With DFT-r2SCAN, we obtain for interstitial lithium at the 90° Shockley partial with an gallium core in GaP in No. 216 (Burgers vector 1/6⟨112⟩, line along ⟨110⟩, glide plane (111), core structure: glide set, with the double-period reconstruction, one defect per 15.4 Å of line) a distance between lithium and its closest atom in the bulk, charge +1 of 2.39 Å and a q_Löwdin(Li), bulk, defect charge +1 of 0.77 e.